{"compound": "Li2VF5", "space_group": "C2/c", "method": "r2SCAN+U", "elastic tensor component C11 [GPa]": 72.8, "elastic tensor component C12 [GPa]": 39.5, "elastic tensor component C13 [GPa]": 38.6, "elastic tensor component C22 [GPa]": 115, "elastic tensor component C23 [GPa]": 44.9, "elastic tensor component C33 [GPa]": 127}
{"compound": "Ba2Gd2Co4O11", "space_group": "P2/m", "method": "r2SCAN+U", "elastic tensor component C11 [GPa]": 247, "elastic tensor component C12 [GPa]": 83.2, "elastic tensor component C13 [GPa]": 80.5, "elastic tensor component C22 [GPa]": 264, "elastic tensor component C23 [GPa]": 129, "elastic tensor component C33 [GPa]": 244}
{"compound": "triclinic C8H7CuIN3", "space_group": "P-1", "method": "r2SCAN+rVV10", "elastic tensor component C44 [GPa]": 6.9, "elastic tensor component C55 [GPa]": 6.2, "elastic tensor component C66 [GPa]": 11.0, "elastic tensor component C14 [GPa]": -0.7, "elastic tensor component C15 [GPa]": -1.4, "elastic tensor component C16 [GPa]": -6.0}
{"compound": "monoclinic yttrium hafnium oxide Y2HfO5", "space_group": "C2/c", "method": "r²SCAN", "elastic tensor component C11 [GPa]": 271, "elastic tensor component C12 [GPa]": 130, "elastic tensor component C13 [GPa]": 117, "elastic tensor component C22 [GPa]": 261, "elastic tensor component C23 [GPa]": 79.2, "elastic tensor component C33 [GPa]": 215}
{"compound": "orthorhombic Mg-Zr-Al compound Mg14ZrAl", "space_group": "Amm2", "method": "r²SCAN", "elastic tensor component C44 [GPa]": 9.8, "elastic tensor component C55 [GPa]": 22.5, "elastic tensor component C66 [GPa]": 16.8}
{"compound": "rhombohedral platinum gallium oxide Pt3GaO8", "space_group": "R-3m", "method": "r2SCAN+rVV10", "elastic tensor component C11 [GPa]": 322, "elastic tensor component C12 [GPa]": 116, "elastic tensor component C13 [GPa]": 37.6, "elastic tensor component C33 [GPa]": 54.7, "elastic tensor component C44 [GPa]": 14.9, "elastic tensor component C14 [GPa]": 4.8}
{"compound": "orthorhombic calcium zinc tin oxide Ca2ZnSnO5", "space_group": "Cmc2_1", "method": "r²SCAN", "elastic tensor component C44 [GPa]": 63.8, "elastic tensor component C55 [GPa]": 36.0, "elastic tensor component C66 [GPa]": 62.7}
{"compound": "orthorhombic As3Ga5Se3", "space_group": "Pmm2", "method": "r2SCAN+rVV10", "elastic tensor component C44 [GPa]": 35.7, "elastic tensor component C55 [GPa]": 43.9, "elastic tensor component C66 [GPa]": 15.3}
{"compound": "monoclinic C9H6F3NOS", "space_group": "P2_1", "method": "r2SCAN+rVV10", "elastic tensor component C44 [GPa]": 7.0, "elastic tensor component C55 [GPa]": 7.0, "elastic tensor component C66 [GPa]": 7.1, "elastic tensor component C15 [GPa]": 0.4, "elastic tensor component C25 [GPa]": -2.3, "elastic tensor component C35 [GPa]": 3.7}
{"compound": "monoclinic Sr-Rh-Pd-Au compound Sr8RhPdAu2", "space_group": "P2/m", "method": "r²SCAN", "elastic tensor component C46 [GPa]": -1.2}
{"compound": "triclinic SSe2", "space_group": "P1", "method": "r2SCAN+rVV10", "elastic tensor component C45 [GPa]": 0.0, "elastic tensor component C46 [GPa]": 0.1, "elastic tensor component C56 [GPa]": -0.1}
{"compound": "orthorhombic C2HN3PbS", "space_group": "Pbca", "method": "r2SCAN+rVV10", "elastic tensor component C44 [GPa]": 11.6, "elastic tensor component C55 [GPa]": 22.0, "elastic tensor component C66 [GPa]": 5.9}
{"compound": "orthorhombic Sr-Pt-Zn compound Sr3Pt3Zn", "space_group": "Cmcm", "method": "r²SCAN", "elastic tensor component C11 [GPa]": 111, "elastic tensor component C12 [GPa]": 45.4, "elastic tensor component C13 [GPa]": 49.3, "elastic tensor component C22 [GPa]": 88.1, "elastic tensor component C23 [GPa]": 51.3, "elastic tensor component C33 [GPa]": 106}
{"compound": "Ba2Sr3Mg3", "space_group": "Immm", "method": "r²SCAN", "elastic tensor component C44 [GPa]": 7.2, "elastic tensor component C55 [GPa]": 13.8, "elastic tensor component C66 [GPa]": 14.3}
{"compound": "tetragonal strontium manganese oxide Sr5Mn5O13", "space_group": "P4/m", "method": "r2SCAN+U", "elastic tensor component C16 [GPa]": -11.0}
{"compound": "tetragonal calcium silver fluoride CaAg5F8", "space_group": "I-4", "method": "r²SCAN", "elastic tensor component C16 [GPa]": -1.7}
{"compound": "triclinic strontium tungsten fluoride SrWF6", "space_group": "P-1", "method": "r2SCAN+U", "elastic tensor component C44 [GPa]": 59.1, "elastic tensor component C55 [GPa]": 17.4, "elastic tensor component C66 [GPa]": 19.1, "elastic tensor component C14 [GPa]": -14.7, "elastic tensor component C15 [GPa]": -8.4, "elastic tensor component C16 [GPa]": 5.0}
{"compound": "hexagonal Ba-Al compound Ba3Al5", "space_group": "P6_3/mmc", "method": "r²SCAN", "elastic tensor component C11 [GPa]": 68.7, "elastic tensor component C12 [GPa]": 8.7, "elastic tensor component C13 [GPa]": 29.2, "elastic tensor component C33 [GPa]": 52.7, "elastic tensor component C44 [GPa]": 20.6}
{"compound": "triclinic C14H13NO3S", "space_group": "P-1", "method": "r2SCAN+rVV10", "elastic tensor component C44 [GPa]": 5.0, "elastic tensor component C55 [GPa]": 6.2, "elastic tensor component C66 [GPa]": 2.4, "elastic tensor component C14 [GPa]": -2.8, "elastic tensor component C15 [GPa]": -0.5, "elastic tensor component C16 [GPa]": 1.6}
{"compound": "pyroxene CaGe2NiO6", "method": "r2SCAN+U", "elastic tensor component C44 [GPa]": 59.1, "elastic tensor component C55 [GPa]": 41.6, "elastic tensor component C66 [GPa]": 62.1, "elastic tensor component C15 [GPa]": 18.0, "elastic tensor component C25 [GPa]": 8.2, "elastic tensor component C35 [GPa]": 8.8}
{"compound": "Ni6ZnAl", "space_group": "P4/mmm", "method": "r²SCAN", "elastic tensor component C11 [GPa]": 257, "elastic tensor component C12 [GPa]": 169, "elastic tensor component C13 [GPa]": 167, "elastic tensor component C33 [GPa]": 259, "elastic tensor component C44 [GPa]": 141, "elastic tensor component C66 [GPa]": 141}
{"compound": "Y3Ni2Ge4", "space_group": "C2/m", "method": "r²SCAN", "elastic tensor component C46 [GPa]": -2.5}
{"compound": "KCe(SO4)2·H2O", "space_group": "P21/c", "method": "r2SCAN+U", "elastic tensor component C11 [GPa]": 72.3, "elastic tensor component C12 [GPa]": 30.0, "elastic tensor component C13 [GPa]": 31.5, "elastic tensor component C22 [GPa]": 37.6, "elastic tensor component C23 [GPa]": 21.9, "elastic tensor component C33 [GPa]": 79.6}
{"compound": "tetragonal La-Mg-Au-Ga compound La2MgAu4Ga3", "space_group": "P-4m2", "method": "r²SCAN", "elastic tensor component C11 [GPa]": 139, "elastic tensor component C12 [GPa]": 50.7, "elastic tensor component C13 [GPa]": 81.0, "elastic tensor component C33 [GPa]": 120, "elastic tensor component C44 [GPa]": 31.9, "elastic tensor component C66 [GPa]": 20.9}